Calculated properties

Formula; Case; Method; Remark; Result
In₂O₃ (amorphous); H on metal at an O vacancy holding two H (charge 0); r²SCAN; "such values missed their lab check, which had only other elements; a learned potential made the glass; some sites aren't minima in HSE06; some sites include a lasting rearrangement of the glass"; "size of the quadrupole coupling C_Q of ²H (mean over 8 sites) 0.053 MHz; size of the quadrupole coupling C_Q of ²H (lowest of 8 sites) 0.045 MHz; size of the quadrupole coupling C_Q of ²H (highest of 8 sites) 0.068 MHz; scatter (1σ) of the size of the quadrupole coupling C_Q of ²H (over 8 sites) 0.007 MHz"
amorphous In-Ga-Zn oxide (In:Ga:Zn = 10:1:1); H on metal at an O vacancy holding two H (charge +2); HSE06 on r2SCAN geometries; "such values missed their lab check, which had only other elements; a learned potential made the glass"; "size of the quadrupole coupling C_Q of ²H (mean over 4 sites) 0.044 MHz; size of the quadrupole coupling C_Q of ²H (lowest of 4 sites) 0.023 MHz; size of the quadrupole coupling C_Q of ²H (highest of 4 sites) 0.068 MHz; scatter (1σ) of the size of the quadrupole coupling C_Q of ²H (over 4 sites) 0.020 MHz"
amorphous InGaO_x (In/Ga = 1/1); hydroxyl's H at interstitial H (charge +1); r²SCAN; "such values missed their lab check, which had only other elements; a learned potential made the glass; some sites include a lasting rearrangement of the glass"; "size of the quadrupole coupling C_Q of ²H (mean over 16 sites) 0.226 MHz; size of the quadrupole coupling C_Q of ²H (lowest of 16 sites) 0.123 MHz; size of the quadrupole coupling C_Q of ²H (highest of 16 sites) 0.290 MHz; scatter (1σ) of the size of the quadrupole coupling C_Q of ²H (over 16 sites) 0.046 MHz; size of the quadrupole coupling C_Q of ²H (mean over the 3 sites where its O is bonded to 2 In) 0.241 MHz; size of the quadrupole coupling C_Q of ²H (mean over the 5 sites where its O is bonded to 2 In and 1 Ga) 0.239 MHz"
a-InGaZnO (In:Ga:Zn = 1:2:1); "H on metal at an O vacancy holding one H (charge -1; with two electrons trapped on metals)"; HSE06 on r2SCAN geometries; "such values missed their lab check, which had only other elements; a learned potential made the glass; some sites may ionize in a larger cell; some sites aren't minima in HSE06; some sites include a lasting rearrangement of the glass; most sites are probably less stable than at charge +1"; "size of the quadrupole coupling C_Q of ²H (mean over 12 sites) 0.071 MHz; size of the quadrupole coupling C_Q of ²H (lowest of 12 sites) 0.030 MHz; size of the quadrupole coupling C_Q of ²H (highest of 12 sites) 0.092 MHz; scatter (1σ) of the size of the quadrupole coupling C_Q of ²H (over 12 sites) 0.018 MHz"